At the HISS + transition-state theory with r2SCAN prefactors level, oxygen vacancy (V_O) in amorphous gallium zinc oxide with Ga:Zn = 1:5 (150-atom supercell, sample 4) (remark: a learned potential made the glass; not checked against measurements; the highest saddle's energy is only estimated) shows a log D (base 10, D in cm²/s) for the +2 charge state at 100 °C of -23.2, a log D (base 10, D in cm²/s) for the +2 charge state at 200 °C of -18.4, a log D (base 10, D in cm²/s) for the +2 charge state at 300 °C of -15.3 and a log D (base 10, D in cm²/s) for the +2 charge state at 400 °C of -13.1.
According to r2SCAN + transition-state theory, amorphous indium zinc oxide (In:Zn = 1:3 in atomic ratio) with interstitial hydrogen (153-atom supercell, sample 2) (remark: a learned potential made the glass; the activation energy is too high, to judge by measurements) has a log D (base 10, D in cm²/s) for the +1 charge state at 100 °C of -20.4, a log D (base 10, D in cm²/s) for the +1 charge state at 200 °C of -16.2, a log D (base 10, D in cm²/s) for the +1 charge state at 300 °C of -13.4 and a log D (base 10, D in cm²/s) for the +1 charge state at 400 °C of -11.5.
At the HISS + transition-state theory with r2SCAN prefactors level, oxygen vacancy (V_O) in amorphous indium gallium oxide with In:Ga = 1:1 (180-atom supercell, sample 2) (remark: a learned potential made the glass; not checked against measurements; corrected for the glass's own relaxation) shows a log D (base 10, D in cm²/s) for the +2 charge state at 100 °C of -19.8, a log D (base 10, D in cm²/s) for the +2 charge state at 200 °C of -15.8, a log D (base 10, D in cm²/s) for the +2 charge state at 300 °C of -13.2 and a log D (base 10, D in cm²/s) for the +2 charge state at 400 °C of -11.4.
At the HSE06 + transition-state theory with r2SCAN prefactors level, H_i in a-In-Ga-Zn-O (In:Ga:Zn = 1:1:2) (162-atom supercell, sample 8) (remark: a learned potential made the glass; the activation energy is too high, to judge by measurements) shows a log D (base 10, D in cm²/s) at 100 °C with E_F pinned at the CBM and trapping in the -1 charge state of -16.3, a log D (base 10, D in cm²/s) at 200 °C with E_F pinned at the CBM and trapping in the -1 charge state of -13.2, a log D (base 10, D in cm²/s) at 300 °C with E_F pinned at the CBM and trapping in the -1 charge state of -11.3 and a log D (base 10, D in cm²/s) at 400 °C with E_F pinned at the CBM and trapping in the -1 charge state of -9.9.
According to DD-PBE0 + transition-state theory with r2SCAN prefactors, interstitial H in amorphous In-Ga-Zn oxide (In:Ga:Zn = 3:1:1) (168-atom sample no. 8) (remark: a learned potential made the glass; the activation energy is too high, to judge by measurements) has a log D (base 10, D in cm²/s) for the +1 charge state at 100 °C of -20.5, a log D (base 10, D in cm²/s) for the +1 charge state at 200 °C of -16.2, a log D (base 10, D in cm²/s) for the +1 charge state at 300 °C of -13.5 and a log D (base 10, D in cm²/s) for the +1 charge state at 400 °C of -11.5.
According to HSE06 (relaxed in HSE06) + transition-state theory with r2SCAN prefactors, hydrogen interstitial in a-Ga2O3 (180-atom supercell, sample 2) (remark: a learned potential made the glass; the activation energy is too high, to judge by measurements) has a log D (base 10, D in cm²/s) for the +1 charge state at 100 °C of -17.8, a log D (base 10, D in cm²/s) for the +1 charge state at 200 °C of -14.3, a log D (base 10, D in cm²/s) for the +1 charge state at 300 °C of -12.0 and a log D (base 10, D in cm²/s) for the +1 charge state at 400 °C of -10.4.
At the r2SCAN + transition-state theory level, amorphous indium zinc oxide (In:Zn = 1:2 in atomic ratio) with interstitial hydrogen (156-atom supercell, sample 5) (remark: a learned potential made the glass; the activation energy is too high, to judge by measurements) shows a log D (base 10, D in cm²/s) for the +1 charge state at 100 °C of -18.1, a log D (base 10, D in cm²/s) for the +1 charge state at 200 °C of -14.4, a log D (base 10, D in cm²/s) for the +1 charge state at 300 °C of -11.9 and a log D (base 10, D in cm²/s) for the +1 charge state at 400 °C of -10.2.
At the HSE06 (relaxed in HSE06) + transition-state theory with r2SCAN prefactors level, H_i in a-In-Ga-Zn-O (In:Ga:Zn = 4:2:3) (168-atom supercell, sample 4) (remark: a learned potential made the glass; the activation energy is too high, to judge by measurements) shows a log D (base 10, D in cm²/s) for the +1 charge state at 100 °C of -22.5, a log D (base 10, D in cm²/s) for the +1 charge state at 200 °C of -17.9, a log D (base 10, D in cm²/s) for the +1 charge state at 300 °C of -14.8 and a log D (base 10, D in cm²/s) for the +1 charge state at 400 °C of -12.7.
At the HSE06 (relaxed in HSE06) + transition-state theory with r2SCAN prefactors level, H_i in a-In-Ga-Zn-O (In:Ga:Zn = 3:1:2) (168-atom supercell, sample 7) (remark: a learned potential made the glass; the activation energy is too high, to judge by measurements) shows a log D (base 10, D in cm²/s) for the +1 charge state at 100 °C of -19.2, a log D (base 10, D in cm²/s) for the +1 charge state at 200 °C of -15.2, a log D (base 10, D in cm²/s) for the +1 charge state at 300 °C of -12.7 and a log D (base 10, D in cm²/s) for the +1 charge state at 400 °C of -10.9.
According to HISS + transition-state theory with r2SCAN prefactors, a-InGaZnO4 (cooled at 270 K/ps) with interstitial H (168-atom supercell, sample 6) (remark: a learned potential made the glass; the activation energy is too high, to judge by measurements) has a log D (base 10, D in cm²/s) for the +1 charge state at 100 °C of -21.3, a log D (base 10, D in cm²/s) for the +1 charge state at 200 °C of -17.1, a log D (base 10, D in cm²/s) for the +1 charge state at 300 °C of -14.3 and a log D (base 10, D in cm²/s) for the +1 charge state at 400 °C of -12.5.
At the r2SCAN + transition-state theory level, oxygen vacancy (V_O) in amorphous gallium zinc oxide with Ga:Zn = 2:1 (168-atom supercell, sample 1) (remark: a learned potential made the glass; not checked against measurements) shows a log D (base 10, D in cm²/s) for the +2 charge state at 100 °C of -27.1, a log D (base 10, D in cm²/s) for the +2 charge state at 200 °C of -21.7, a log D (base 10, D in cm²/s) for the +2 charge state at 300 °C of -18.1 and a log D (base 10, D in cm²/s) for the +2 charge state at 400 °C of -15.6.
According to HSE06 + transition-state theory with r2SCAN prefactors, amorphous gallium zinc oxide (Ga:Zn = 1:1 in atomic ratio) with interstitial hydrogen (162-atom supercell, sample 7) (remark: a learned potential made the glass; the activation energy is too high, to judge by measurements) has a log D (base 10, D in cm²/s) for the +1 charge state at 100 °C of -18.9, a log D (base 10, D in cm²/s) for the +1 charge state at 200 °C of -15.2, a log D (base 10, D in cm²/s) for the +1 charge state at 300 °C of -12.8 and a log D (base 10, D in cm²/s) for the +1 charge state at 400 °C of -11.1.
According to HSE06 (relaxed in HSE06) + transition-state theory with r2SCAN prefactors, interstitial H in amorphous In-Ga-Zn oxide (In:Ga:Zn = 1:3:2) (168-atom sample no. 2) (remark: a learned potential made the glass; the activation energy is too high, to judge by measurements) has a log D (base 10, D in cm²/s) at 100 °C with E_F pinned at the CBM and trapping in the -1 charge state of -19.2, a log D (base 10, D in cm²/s) at 200 °C with E_F pinned at the CBM and trapping in the -1 charge state of -15.3, a log D (base 10, D in cm²/s) at 300 °C with E_F pinned at the CBM and trapping in the -1 charge state of -12.7 and a log D (base 10, D in cm²/s) at 400 °C with E_F pinned at the CBM and trapping in the -1 charge state of -11.0.
At the HISS + transition-state theory with r2SCAN prefactors level, an O vacancy in amorphous In-Zn oxide (In:Zn = 5:1) (174-atom sample no. 4) (remark: a learned potential made the glass; not checked against measurements; corrected for the glass's own relaxation) shows a log D (base 10, D in cm²/s) for the +2 charge state at 100 °C of -23.1, a log D (base 10, D in cm²/s) for the +2 charge state at 200 °C of -18.3, a log D (base 10, D in cm²/s) for the +2 charge state at 300 °C of -15.1 and a log D (base 10, D in cm²/s) for the +2 charge state at 400 °C of -12.9.
At the HISS + transition-state theory with r2SCAN prefactors level, hydrogen interstitial in a-In2O3 (180-atom supercell, sample 5) (remark: a learned potential made the glass; the activation energy is too high, to judge by measurements) shows a log D (base 10, D in cm²/s) for the +1 charge state at 100 °C of -20.4, a log D (base 10, D in cm²/s) for the +1 charge state at 200 °C of -16.2, a log D (base 10, D in cm²/s) for the +1 charge state at 300 °C of -13.5 and a log D (base 10, D in cm²/s) for the +1 charge state at 400 °C of -11.7.
According to HSE06 + transition-state theory with r2SCAN prefactors, H_i in a-In-Ga-Zn-O (In:Ga:Zn = 5:1:3) (168-atom supercell, sample 4) (remark: a learned potential made the glass; the activation energy is too high, to judge by measurements) has a log D (base 10, D in cm²/s) for the +1 charge state at 100 °C of -19.8, a log D (base 10, D in cm²/s) for the +1 charge state at 200 °C of -16.1, a log D (base 10, D in cm²/s) for the +1 charge state at 300 °C of -13.7 and a log D (base 10, D in cm²/s) for the +1 charge state at 400 °C of -11.9.
According to HSE06 + transition-state theory with r2SCAN prefactors, amorphous indium gallium oxide (In:Ga = 1:2 in atomic ratio) with interstitial hydrogen (180-atom supercell, sample 6) (remark: a learned potential made the glass; the activation energy is too high, to judge by measurements) has a log D (base 10, D in cm²/s) at 100 °C with E_F pinned at the CBM and trapping in the -1 charge state of -17.3, a log D (base 10, D in cm²/s) at 200 °C with E_F pinned at the CBM and trapping in the -1 charge state of -14.0, a log D (base 10, D in cm²/s) at 300 °C with E_F pinned at the CBM and trapping in the -1 charge state of -11.8 and a log D (base 10, D in cm²/s) at 400 °C with E_F pinned at the CBM and trapping in the -1 charge state of -10.3.
At the r2SCAN + transition-state theory level, an O vacancy in amorphous In-Ga-Zn oxide (In:Ga:Zn = 2:3:1) (174-atom sample no. 4) (remark: a learned potential made the glass; not checked against measurements; corrected for the glass's own relaxation) shows a log D (base 10, D in cm²/s) at 100 °C with E_F pinned at the CBM and trapping in the 0 charge state of -18.8, a log D (base 10, D in cm²/s) at 200 °C with E_F pinned at the CBM and trapping in the 0 charge state of -14.9, a log D (base 10, D in cm²/s) at 300 °C with E_F pinned at the CBM and trapping in the 0 charge state of -12.4 and a log D (base 10, D in cm²/s) at 400 °C with E_F pinned at the CBM and trapping in the 0 charge state of -10.7.
According to HSE06 + transition-state theory with r2SCAN prefactors, interstitial H in amorphous In-Ga oxide (In:Ga = 2:1) (180-atom sample no. 1) (remark: a learned potential made the glass; the activation energy is too high, to judge by measurements) has a log D (base 10, D in cm²/s) for the +1 charge state at 100 °C of -18.2, a log D (base 10, D in cm²/s) for the +1 charge state at 200 °C of -14.7, a log D (base 10, D in cm²/s) for the +1 charge state at 300 °C of -12.4 and a log D (base 10, D in cm²/s) for the +1 charge state at 400 °C of -10.8.
At the DD-PBE0 + transition-state theory with r2SCAN prefactors level, H_i in a-In-Ga-Zn-O (In:Ga:Zn = 2:2:1) (168-atom supercell, sample 8) (remark: a learned potential made the glass; the activation energy is too high, to judge by measurements) shows a log D (base 10, D in cm²/s) for the +1 charge state at 100 °C of -18.5, a log D (base 10, D in cm²/s) for the +1 charge state at 200 °C of -14.8, a log D (base 10, D in cm²/s) for the +1 charge state at 300 °C of -12.3 and a log D (base 10, D in cm²/s) for the +1 charge state at 400 °C of -10.6.
At the DD-PBE0 + transition-state theory with r2SCAN prefactors level, an O vacancy in amorphous In-Ga-Zn oxide (In:Ga:Zn = 1:4:1) (174-atom sample no. 1) (remark: a learned potential made the glass; not checked against measurements; corrected for the glass's own relaxation; a lower path may be missing) shows a log D (base 10, D in cm²/s) at 100 °C with E_F pinned at the CBM and trapping in the 0 charge state of -36.9, a log D (base 10, D in cm²/s) at 200 °C with E_F pinned at the CBM and trapping in the 0 charge state of -29.6, a log D (base 10, D in cm²/s) at 300 °C with E_F pinned at the CBM and trapping in the 0 charge state of -24.8 and a log D (base 10, D in cm²/s) at 400 °C with E_F pinned at the CBM and trapping in the 0 charge state of -21.5.
At the HSE06 (relaxed in HSE06) + transition-state theory with r2SCAN prefactors level, an O vacancy in amorphous In-Ga-Zn oxide (In:Ga:Zn = 1:1:4) (mean over samples) (remark: a learned potential made the glass; not checked against measurements) shows a log D (base 10, D in cm²/s) for the +2 charge state at 100 °C of -21.7, a log D (base 10, D in cm²/s) for the +2 charge state at 200 °C of -17.3, a log D (base 10, D in cm²/s) for the +2 charge state at 300 °C of -14.5 and a log D (base 10, D in cm²/s) for the +2 charge state at 400 °C of -12.5.
According to HSE06 + transition-state theory with r2SCAN prefactors, H_i in a-In-Ga-Zn-O (In:Ga:Zn = 10:1:1) (177-atom supercell, sample 7) (remark: a learned potential made the glass; the activation energy is too high, to judge by measurements) has a log D (base 10, D in cm²/s) for the +1 charge state at 100 °C of -18.4, a log D (base 10, D in cm²/s) for the +1 charge state at 200 °C of -14.5, a log D (base 10, D in cm²/s) for the +1 charge state at 300 °C of -12.1 and a log D (base 10, D in cm²/s) for the +1 charge state at 400 °C of -10.4.
According to HISS + transition-state theory with r2SCAN prefactors, V_O defect in amorphous In-Ga-Zn oxide, In/Ga/Zn = 5/1/6 (162-atom supercell, sample 2) (remark: a learned potential made the glass; not checked against measurements; corrected for the glass's own relaxation) has a log D (base 10, D in cm²/s) at 300 °C with E_F pinned at the CBM and trapping in the 0 charge state of -14.8 and a log D (base 10, D in cm²/s) at 400 °C with E_F pinned at the CBM and trapping in the 0 charge state of -12.6.
At the HISS + transition-state theory with r2SCAN prefactors level, an O vacancy in amorphous In-Ga-Zn oxide (In:Ga:Zn = 2:1:3) (162-atom sample no. 4) (remark: a learned potential made the glass; not checked against measurements; corrected for the glass's own relaxation) shows a log D (base 10, D in cm²/s) for the +2 charge state at 100 °C of -26.5, a log D (base 10, D in cm²/s) for the +2 charge state at 200 °C of -21.2, a log D (base 10, D in cm²/s) for the +2 charge state at 300 °C of -17.8 and a log D (base 10, D in cm²/s) for the +2 charge state at 400 °C of -15.3.
According to HISS + transition-state theory with r2SCAN prefactors, interstitial H in amorphous Ga-Zn oxide (Ga:Zn = 5:1) (174-atom sample no. 6) (remark: a learned potential made the glass; the activation energy is too high, to judge by measurements) has a log D (base 10, D in cm²/s) for the +1 charge state at 100 °C of -28.4, a log D (base 10, D in cm²/s) for the +1 charge state at 200 °C of -22.4, a log D (base 10, D in cm²/s) for the +1 charge state at 300 °C of -18.5 and a log D (base 10, D in cm²/s) for the +1 charge state at 400 °C of -15.7.
According to HISS + transition-state theory with r2SCAN prefactors, amorphous indium zinc oxide (In:Zn = 1:1 in atomic ratio) with interstitial hydrogen (162-atom supercell, sample 3) (remark: a learned potential made the glass; the activation energy is too high, to judge by measurements) has a log D (base 10, D in cm²/s) for the +1 charge state at 100 °C of -17.5, a log D (base 10, D in cm²/s) for the +1 charge state at 200 °C of -13.9, a log D (base 10, D in cm²/s) for the +1 charge state at 300 °C of -11.6 and a log D (base 10, D in cm²/s) for the +1 charge state at 400 °C of -10.1.
According to r2SCAN + transition-state theory, oxygen vacancy (V_O) in amorphous indium zinc oxide with In:Zn = 2:1 (168-atom supercell, sample 2) (remark: a learned potential made the glass; not checked against measurements; the highest saddle's energy is only estimated) has a log D (base 10, D in cm²/s) for the +2 charge state at 100 °C of -14.7, a log D (base 10, D in cm²/s) for the +2 charge state at 200 °C of -11.9, a log D (base 10, D in cm²/s) for the +2 charge state at 300 °C of -10.2 and a log D (base 10, D in cm²/s) for the +2 charge state at 400 °C of -8.9.
According to HISS + transition-state theory with r2SCAN prefactors, amorphous gallium zinc oxide (Ga:Zn = 1:2 in atomic ratio) with interstitial hydrogen (mean of the samples) (remark: a learned potential made the glass; the activation energy is too high, to judge by measurements) has a log D (base 10, D in cm²/s) for the +1 charge state at 100 °C of -21.2, a log D (base 10, D in cm²/s) for the +1 charge state at 200 °C of -17.0, a log D (base 10, D in cm²/s) for the +1 charge state at 300 °C of -14.2 and a log D (base 10, D in cm²/s) for the +1 charge state at 400 °C of -12.3.
According to r2SCAN + transition-state theory, V_O defect in amorphous In-Ga-Zn oxide, In/Ga/Zn = 2/1/2 (161-atom supercell, sample 2) (remark: a learned potential made the glass; not checked against measurements) has a log D (base 10, D in cm²/s) for the +2 charge state at 100 °C of -19.1, a log D (base 10, D in cm²/s) for the +2 charge state at 200 °C of -15.3, a log D (base 10, D in cm²/s) for the +2 charge state at 300 °C of -12.9 and a log D (base 10, D in cm²/s) for the +2 charge state at 400 °C of -11.2.
According to HSE06 + transition-state theory with r2SCAN prefactors, oxygen vacancy (V_O) in amorphous indium zinc oxide with In:Zn = 1:5 (150-atom supercell, sample 2) (remark: a learned potential made the glass; not checked against measurements; a lower path may be missing) has a log D (base 10, D in cm²/s) for the +2 charge state at 100 °C of -24.3, a log D (base 10, D in cm²/s) for the +2 charge state at 200 °C of -19.2, a log D (base 10, D in cm²/s) for the +2 charge state at 300 °C of -15.9 and a log D (base 10, D in cm²/s) for the +2 charge state at 400 °C of -13.6.
At the r2SCAN + transition-state theory level, H_i in a-In-Ga-Zn-O (In:Ga:Zn = 1:3:6) (154-atom supercell, sample 3) (remark: a learned potential made the glass; the activation energy is too high, to judge by measurements) shows a log D (base 10, D in cm²/s) for the +1 charge state at 100 °C of -16.8, a log D (base 10, D in cm²/s) for the +1 charge state at 200 °C of -13.7, a log D (base 10, D in cm²/s) for the +1 charge state at 300 °C of -11.7 and a log D (base 10, D in cm²/s) for the +1 charge state at 400 °C of -10.3.